DFT-PBE run on Ta₇V₂O₉ in P2/m, #10 finished: V/N = 12.2 Å³/atom
r²SCAN+rVV10 run on Li2Mn(OH)6 in P31c finished: computed minimum direct band gap = 3.37 eV
DFT-r2SCAN run on Sc2MgCu2 in Cmmm finished: theoretical density = 4.31 g/cm³, E_compound − E_competing phases = 22 meV/atom, atomisation energy per atom = 3.71 eV atom⁻¹, electronic DOS g(EF) = 0.68 per eV per atom
r²SCAN+rVV10 run on Cs₂MnCrCl₆ in I4/mmm, #139 finished: theoretical density = 3.71 g/cm³, E_compound − E_competing phases = 14 meV/atom, atomisation energy per atom = 3.61 eV atom⁻¹
r²SCAN+U run on Mn3O4 in I-42m finished: E_form = -1.78 eV atom⁻¹; vs lab value: Mn3O4 (I41/amd): formation enthalpy -1387.8 kJ/mol (298 K)
r²SCAN+rVV10 run on BiSb₂Br₂ in C2/m, #12 finished: V/N = 34.3 Å³/atom
DFT-r2SCAN run on Ba₂PtH₄ in I4/mmm, #139 finished: theoretical density = 6.44 g/cm³, E_compound − E_competing phases = -1 meV/atom, atomisation energy per atom = 3.42 eV atom⁻¹
DFT-r2SCAN run on natrojarosite (NaFe₃(SO₄)₂(OH)₆) (remark: the magnetic order is undecided) finished: largest atomic magnetic moment = 3.95 μB, saturation magnetization = 0.23 T, energy of the lowest non-ferromagnetic order relative to the ferromagnetic state = -106 meV per magnetic atom